Calculated properties

H2 adsorbed on amorphous Si3N4 surface with 4.3 NH2 and 4.3 NH groups per nm² after MoCl5 reacts with N-H* to form N-MoCl4* and release HCl (simulation cell cross-section 1.16 nm²) was studied in optB88-vdW//r2SCAN+rVV10 (remark: not checked against measurements; one patch of a glass that a learned potential made; the precursor's own reaction is doubtful; the slab has a lower form), where its non-dissociative adsorption energy (negative if bound) equals -0.11 eV. A Cl atom (bonded to Al of the surface) of reacted Cl2 (split into Cl (on O) and Cl (on Al)) on clean (0001) face of Al2O3 in the alpha phase (surface coverage 0.73 nm⁻²) was studied in r2SCAN ΔSCF on r2SCAN+rVV10 geometries (remark: its lab check passed, but had no case like this; other products may be lower), where its Cl 2p3/2 BE (vs. E_vac of the adsorbate-free surface, one-point calibration to experiment) equals 202.78 eV. iPrOH adsorbed on bare Co(0001) (associative (non-dissociative) adsorption at 1.19 nm⁻²) was studied in vdW-DF2 (remark: the same calculation in r2SCAN+rVV10 missed its lab check), where its binding energy to the surface (negative if bound) equals -0.51 eV. Within GGA-PBEsol, SrTiO3 crystallized in a perovskite lattice (pseudomorphic (110) film on SrIrO3, Cc symmetry) (remark: not checked against measurements) is found to have a lowest optical phonon frequency ω(Γ) for the 20-atom cell with no LO-TO correction of 34 1/cm and a highest optic-mode wavenumber at the Brillouin-zone centre (cell of 20 atoms, LO–TO splitting omitted) of 811 1/cm. Vacancy-mediated migration of Ru in Ti2AlN [P6_3/mmc, #194] (substituting for Al, as a complex with a vacant Al site) was studied in optB86b-vdW on r2SCAN geometries (remark: not checked against measurements), where its binding energy of the solute–vacancy pair (positive values mean binding) equals 0.00 eV. the reaction cyclo[C(C(C)(CH2))CHCHC(CH2)CHCH]* + O* → cyclo[C(C(C)(CH))CHCHC(CH2)CHCH]* + OH* on Ru(0001) was studied in optB88-vdW//rev-vdW-DF2 (remark: not checked against measurements), where its surface reaction energy ΔE, each adsorbate in its own cell equals 0.98 eV. C14 Laves phase LuOs2 (structure optimized with r2SCAN) was studied in LAK + Boltzmann transport with a constant mean free path (remark: the same calculation in r2SCAN missed its lab check; so anisotropic that a polycrystal's value can lie far from the mean), where its 1/(e·abs(mean R_H)) at 295 K equals 3.74 ×10²² cm⁻³ and its μ_Hall/ℓ (T = 295 K, MFP ℓ in nm) equals 1.54 cm² V⁻¹ s⁻¹. Within HSE06 hybrid DFT, an O atom (bonded to 2 Hf at 2.01 to 2.04 Å and 1 Zn at 2.08 Å; 4.9 Å from the defect's centre; 1.4 Å into the amorphous HfO2 from the interface) at an O vacancy (charge 0; 4.4 Å into the amorphous HfO2 from the interface) in a stack of a-HfO2/a-In3GaZn2O8 stack (remark: one small model of the interface) is found to have a ground-state IAO charge of O of -0.89 e. The reaction O-H* + RuCp2 → O-Ru(C5H5)* + CpH (first ligand exchange) on hydroxylated monoclinic-phase HfO2 (-111), OH site density 2.3 per nm² terminal plus 2.3 per nm² bridging (periodic surface cell, 1.31 nm²) was studied in transition-state theory on HSE06-D3(BJ)//r2SCAN+rVV10 (remark: r2SCAN+rVV10 missed its lab check on barriers; the products lie above the transition state; the reference surface relaxed to a lower form), where its log10 of the rate coefficient in s⁻¹ for crossing the barrier out of the adsorbed state at 100 °C equals -15.1, its log10 of the rate coefficient in s⁻¹ for crossing the barrier out of the adsorbed state at 200 °C equals -9.3, its log10 of the rate coefficient in s⁻¹ for crossing the barrier out of the adsorbed state at 300 °C equals -5.4 and its log10 of the rate coefficient in s⁻¹ for crossing the barrier out of the adsorbed state at 400 °C equals -2.8. A Cu substitutional (Cu_Si) in elemental silicon (charge 0, spin 1/2, about Cs symmetry, nucleus: Si with 4 Si at 2.34 to 2.36 Å, 2.34 Å from the atom with the most spin, mean of 2 alike) was studied in HSE06 hybrid DFT (remark: not the lowest state that a search found; not HSE06's ground state; may be spin-contaminated; sensitive to the k-mesh; the isotropic part lacks core polarization), where its ²⁹Si principal hyperfine coupling constant (smallest in magnitude) equals -3.48 MHz, its intermediate-magnitude principal value of the ²⁹Si hyperfine tensor equals -4.69 MHz and its ²⁹Si principal hyperfine coupling constant of largest magnitude equals -17.6 MHz. Within LAK on r2SCAN geometries, an In atom (bonded to 6 O; to 5 O without the defect; 2.61 Å from the defect) at interstitial H (charge +1; as a hydroxyl; nearest metals In at 2.6 Å, In at 2.6 Å, In at 3.0 Å, Ga at 3.2 Å and In at 3.8 Å) in amorphous indium gallium zinc oxide with an atomic ratio of In:Ga:Zn = 3:1:1 (remark: such values missed their lab check, which had only other elements; a learned potential made the glass; the sign means little, as η is near 1) is found to have a ¹¹⁵In nuclear quadrupole coupling constant (C_Q) of 292 MHz. Within HISS, a regular O atom near the interface of amorphous SiO2 on amorphous InGaZnO4 (model 2) (3.2 Å into the amorphous InGaZnO4 from interface 1, total charge +1, reaction: O-H → H on another O, sought towards the channel's middle) (remark: one path at one site in one model; not checked against measurements) is found to have an E_TS − E_IS of 0.46 eV, a backward barrier of 1.18 eV and a reaction energy of -0.71 eV. Cl on O's site in amorphous In-Zn oxide (In:Zn = 1:5) (at an O site originally bonded to Zn at 1.96 Å, Zn at 1.99 Å, Zn at 2.01 Å, Zn at 2.09 Å) was studied in HSE06 (relaxed in HSE06) (remark: a learned potential made the glass; not checked against measurements; one site in one model), where its energy of reaction of ½Cl2 with the oxygen vacancy of charge 0 to give a filled site of charge +1 (Fermi level at the bottom of the conduction band, negative if energetically favourable) equals -1.80 eV and its energy of reaction of ½Cl2 with the oxygen vacancy of charge +2 to give a filled site of charge +1 (Fermi level at the bottom of the conduction band, negative if energetically favourable) equals -1.23 eV. Within optB88-vdW//rev-vdW-DF2, the reaction NH2* + O* → NH* + OH* on Ni/Si-terminated NiSi(010) (axes b < a < c) (remark: not checked against measurements) is found to have a surface reaction energy ΔE, each adsorbate in its own cell of 0.23 eV. the dissociative attachment process e + CH2FCN → F⁻ + CH2CN in the gas phase (parent molecule: fluoroacetonitrile) was studied in CCSD(T)//ωB97X-D3(BJ) (remark: not checked against measurements), where its 0 K thermochemical threshold energy equals 0.85 eV. Interstitial Cl (Cl_i) in ordered InAs0.25P0.75 [P-43m, #215] (alloy with ordered site occupancies) was studied in DD-RSH-CAM (remark: a lower state may be missing; this method missed its lab check), where its highest stable charge state equals 1 e and its lowest charge state that is stable equals -1 e.